Ca₃N₂ (P3̄m1), (0001) surface plane / r²SCAN / valence band maximum below the vacuum level: 2.26 eV
Al₈Cu₄Lu (I4/mmm) / r2SCAN, with independent particles / film k at 248 nm: 2.75 / refractive index n of the film at 248 nm: 1.15